Calculations on Sr2CrPbO6 (Fm-3m) with r²SCAN yield a formation energy from the elements of -2.21 eV/atom.
Calculations on Ta2Re2SeTe7 (P3m1) with optB88-vdW yield a density of states within about 0.4 eV of the Fermi energy of 0.683 states/eV per atom.